DFT results

When the reaction O-[C3H9Si]* + Y(MeCp)3 → O-Y(MeCp)2* + [C3H9Si]MeCp (Y(MeCp)3 = tris(methylcyclopentadienyl)yttrium) at a full inhibitor layer of (dimethylamino)trimethylsilane (bound by SiMe3(NMe2) + H* → SiC3H9* + C2H7N; 2.8 per nm²) on a-SiO2 with an OH site density of 4.1 sites/nm² (in-plane cell area 1.45 nm²) is calculated with r2SCAN+rVV10 (remark: not checked against measurements; a higher saddle may lie on the way; one patch of a glass that a learned potential made; the slab has a lower form), the ΔE_TS (vs. separated reactants) is 2.88 eV and the activation barrier from the adsorbed state is 3.64 eV.